Calculated properties

HSE06 on r2SCAN geometries gives an H atom (neighbours Ga at 1.62 Å (which has 3 O), Zn at 1.81 Å (3 O); nearest O at 2.68 and 2.83 Å) at an O vacancy holding one H (charge 0; as H on metal; the missing O was bonded to 2 Ga and 1 Zn; nearest metals Zn at 1.8 Å, Ga at 2.0 Å, Ga at 2.8 Å, Ga at 3.7 Å and Ga at 4.0 Å) in amorphous InGaZnO4 with a low mass density of 5.24 g cm⁻³ (remark: a learned potential made the glass; this form is never the stable one in HSE06) a local s spin magnetization inside the PAW sphere of 0.001 electrons.

HSE06 on r2SCAN geometries predicts that an H atom (neighbours Ga at 1.58 Å (which has 2 O); nearest O at 2.26 and 2.66 Å) at an O vacancy with one H 2.1 Å away (charge 0; as H on metal; the missing O was bonded to 2 Ga; the metals nearest to the vacant site are Ga at 1.2 Å, Ga at 2.2 Å, Ga at 3.2 Å, Ga at 3.5 Å and Ga at 3.5 Å) in glassy Ga2O3 (remark: a learned potential made the glass; this form is never the stable one in HSE06) has a local s spin magnetization inside the PAW sphere of 0.073 electrons.

LAK on r2SCAN geometries predicts that an O atom (neighbours Ga at 1.83 Å (which has 3 O), Zn at 1.99 Å (4 O), In at 2.18 Å (6 O); 3.35 Å from the defect) at an O vacancy with one H 3.2 Å away (charge 0; as H on metal; the missing O was bonded to 2 Ga and 1 Zn; the metals nearest to the vacant site are Ga at 1.8 Å, In at 1.9 Å, Zn at 1.9 Å, Ga at 3.2 Å and Ga at 3.3 Å) in amorphous mixed oxide of indium, gallium and zinc in the atomic proportions 2:1:1 (remark: a learned potential made the glass; this form is never the stable one in HSE06) has a local s spin magnetization inside the PAW sphere of 0.005 electrons and an atomic p spin population (PAW sphere) of 0.065 electrons.

DFT (r2SCAN) gives a Ga atom (neighbours O at 1.79, 1.84, 1.86 and 1.90 Å; nearest metal Ga at 3.00 Å; 4.54 Å from the defect) at an O vacancy holding one H (charge 0; as H on metal; the missing O was bonded to 2 Ga and 1 Zn; nearest metals Ga at 1.6 Å, Ga at 1.9 Å, Zn at 2.3 Å, Ga at 3.0 Å and Ga at 3.3 Å) in amorphous Ga-Zn oxide (Ga:Zn = 5:1) (remark: a learned potential made the glass; this form is never the stable one in HSE06) a local s spin magnetization inside the PAW sphere of 0.004 electrons, an atomic p spin population (PAW sphere) of 0.004 electrons and a d contribution to the atomic spin moment inside the PAW sphere of 0.000 electrons.